Computed values

Task: estimate the HSE06 result for Be2HgZn2Se5 in R3m (+0.75% uniaxial strain along [11-20]).
Answer: calculated E_gap 1.54 eV

Q: What does MS2 give for WO₂ (tungsten(IV) oxide) in R3m, rhombohedral?
A: The calculated E_gap is 1.09 eV.